Calculated properties

formula & space group & method & result \\
\hline
Heusler AlCu$_2$Zr & Fm$\bar{3}$m & WC & volume per atom 15 A^3/atom \\
LaRbO$_2$ & R$\bar{3}$m & DFT-LDA & computed lowest direct bandgap 3.109 eV \\